DFT results

r2SCAN+U run on LaTiRuO6 [P312] finished: volumetric mass density = 5.34 g cm⁻³, decomposition energy (negative if stable) = -13 meV atom⁻¹
r2SCAN run on Ti2AuZnSb3 [Cm] finished: volumetric mass density = 8.41 g cm⁻³, decomposition energy (negative if stable) = 48 meV atom⁻¹, cohesive energy of the solid = 3.49 eV/atom, total density of states (TDOS) at E_F = 0.23 per eV per atom
r2SCAN run on Mn8Co16Si7B [Fm-3m] finished: volumetric mass density = 7.71 g cm⁻³, decomposition energy (negative if stable) = 53 meV atom⁻¹, cohesive energy of the solid = 4.80 eV/atom, total density of states (TDOS) at E_F = 0.31 per eV per atom
r2SCAN+rVV10 run on MgAlPO [Cmc21] finished: volumetric mass density = 2.71 g cm⁻³, decomposition energy (negative if stable) = 87 meV atom⁻¹, cohesive energy of the solid = 4.78 eV/atom
r2SCAN+rVV10 run on Bi2ZnFeTe5 [P-3m1] finished: volumetric mass density = 7.09 g cm⁻³, decomposition energy (negative if stable) = 87 meV atom⁻¹, cohesive energy of the solid = 2.89 eV/atom
r2SCAN+rVV10 run on ScB3S6 [P2/m] finished: volumetric mass density = 2.60 g cm⁻³, decomposition energy (negative if stable) = 165 meV atom⁻¹, cohesive energy of the solid = 4.91 eV/atom
r2SCAN run on Ga3Al10O17 [C2/m] finished: volumetric mass density = 3.96 g cm⁻³, decomposition energy (negative if stable) = 108 meV atom⁻¹, cohesive energy of the solid = 5.97 eV/atom, total density of states (TDOS) at E_F = 0.02 per eV per atom
r2SCAN+rVV10 run on In2GeSe2 [R3m] finished: volumetric mass density = 5.44 g cm⁻³, decomposition energy (negative if stable) = 3 meV atom⁻¹
r2SCAN+U run on SrNi2O4 [P2_1/m] finished: volumetric mass density = 5.31 g cm⁻³, decomposition energy (negative if stable) = 57 meV atom⁻¹
r2SCAN+U+rVV10 run on CoInTeO5 [P21/m] finished: volumetric mass density = 6.25 g cm⁻³, decomposition energy (negative if stable) = 240 meV atom⁻¹
r2SCAN run on WMn6Al [Pmmm] finished: volumetric mass density = 7.76 g cm⁻³, cohesive energy of the solid = 3.86 eV/atom, total density of states (TDOS) at E_F = 0.605 per eV per atom
r2SCAN+U+rVV10 run on Ti3As2O9 [P2_1], no spin finished: volumetric mass density = 4.04 g cm⁻³